DFT results

1. tetragonal ordered In0.75Ga0.25Sb in I-42m, #121, (102) surface: the study of adsorption in HSE06 (starting from r²SCAN+rVV10's structures) adsorption energy of NH3 by HSE06 -0.92 eV
2. dolomite-type SrSn(BO3)2, (10-14) surface, slab: large: the study of adsorption in HSE06 (starting from r²SCAN's structures) adsorption energy of NH3 by HSE06 -1.23 eV
3. HfZr2SnO8 in P2, (11-1) surface: the study of adsorption in HSE06 (starting from r²SCAN's structures) adsorption energy of NH3 by HSE06 -1.82 eV
4. monoclinic NiTeO4 in P21/c, #14, (11-1) surface: the study of adsorption in HSE06 (starting from r²SCAN's structures) adsorption energy of NH3 by HSE06 -1.73 eV
5. MgCrO4 in Cmcm, (011) surface: the study of adsorption in HSE06 (starting from r²SCAN's structures) adsorption energy of NH3 by HSE06 -0.99 eV
6. chalcopyrite zinc tin arsenide in I-42d, #122, (110) surface: the study of adsorption in HSE06 (starting from r²SCAN+rVV10's structures) adsorption energy of NH3 by HSE06 -1.04 eV
7. orthorhombic BaB4O7 (barium tetraborate) in Pnma, #62, (101) surface: the study of adsorption in HSE06 (starting from r²SCAN's structures) adsorption energy of NH3 by HSE06 -0.79 eV
8. monoclinic InNbO4 (indium niobate) in P2/c, #13, (010) surface, slab: large: the study of adsorption in HSE06 (starting from r²SCAN's structures) adsorption energy of NH3 by HSE06 -1.06 eV
9. tetragonal CuGa2AsS2 in I-4m2, #119, (100) surface: the study of adsorption in HSE06 (starting from r²SCAN's structures) adsorption energy of NH3 by HSE06 -1.55 eV